| Formula | Space group | Method | Remark | net magnetization [μ_B/atom] |
|---|---|---|---|---|
| KNi12Be8CdAs4 | Pmmm | r2SCAN | - | 0.00 |
| ZnSc2Se4 | Pnma | r²SCAN+rVV10 | - | 0.00 |
| Au2ScInO4 | R-3m | r²SCAN+rVV10 | - | 0.00 |
| Ag2Hg2SiSe3S2 | P1 | r2SCAN | - | 0.00 |
| SnBiSbTe | R3m | r²SCAN+rVV10 | - | 0.00 |
| K4ZnO3 | P-1 | r2SCAN | - | 0.00 |
| NiPt3Be2 | P4/mmm | r2SCAN | - | 0.00 |
| ZrNbGa4 | C2/m | r2SCAN | - | 0.00 |
| stannite Ag2ZnGeSe4 | - | r²SCAN+rVV10 | - | 0.00 |
| CsCl-type PdCu | - | revTPSS | - | 0.00 |
| MnTiO4 | P4/m | r²SCAN+U | the magnetic order is undecided | 0.50 |
| Mg2PI | Pna21 | HSE06 | - | 0.00 |
| Ti3Fe2Co4GaGe2 | P3m1 | r2SCAN | - | 0.00 |
| Cu12Hg6Sn5SiTe24 | C2 | HSEsol | - | 0.00 |
| CsCuHfSe2S | Cmcm | r2SCAN | - | 0.00 |
| Ru2Al2Ge | I4/mmm | r2SCAN | - | 0.00 |
| Cr46Rh7Al6 | I4/mmm | r2SCAN | the magnetic order is undecided | 0.09 |
| LiMo2O6 | P42/mnm | r2SCAN | the magnetic order is undecided | 0.05 |
| Pt | Fm-3m | LDA | - | 0.00 |
| Rb3W2Si2N8 | P-4m2 | r2SCAN | the magnetic order is undecided | 0.06 |
| Hf10Ta2Be4HgSi8Te4 | C2/m | r²SCAN+rVV10 | - | 0.00 |
| Cs2CuSbSe4 | Fddd | HSE06 | - | 0.00 |
| Ba6Hf3S13 | P2 | r²SCAN+rVV10 | - | 0.00 |
| LaSbTe | P4/nmm | r²SCAN+D4 | - | 0.00 |
| PbGe51 | R3 | r²SCANh | - | 0.00 |
| Ti2Se3S3 | Pm | r2SCAN | - | 0.00 |
| Li2PrAlO4 | I-42m | LDA | 4f moments left out | 0.00 |
| kesterite Ag2CdSnSe4 | - | r²SCAN+rVV10 | - | 0.00 |
| RhZnAl2 | P4/mmm | r2SCAN | - | 0.00 |
| Pt2Be2Zn | P4/mbm | revTPSS | - | 0.00 |
| NiAlGe | F-43m | r2SCAN | - | 0.00 |
| Bi2HgZr4N3 | P-3m1 | r2SCAN | - | 0.00 |